amorphous SiO2 with 4.1 OH per nm², reaction O-H* + Ta(NMe2)5 → O-Ta(NMe2)4* + HNMe2 (Ta(NMe2)5 = pentakis(dimethylamido)tantalum) at a full inhibitor layer of bis(dimethylamino)dimethylsilane (bound by SiMe2(NMe2)2 + H* → SiC4H12N* + C2H7N; 2.1 per nm²), less one molecule per cell,, 1.45 nm² cell
functional: HSE06-D3(BJ)//r2SCAN+rVV10
remark: not checked against measurements; one patch of a glass that a learned potential made; the reference layer relaxed to a lower form; the slab has a lower form
saddle-point energy relative to the isolated reactants: -0.48 eV
surface reaction barrier starting from the adsorbed state: 0.49 eV
TS energy on the inhibited surface relative to that on the uninhibited surface, each at its best site: 0.77 eV
reaction energy to the adsorbed products, relative to the separated reactants: -1.07 eV
overall reaction energy, separated reactants to separated products: -0.65 eV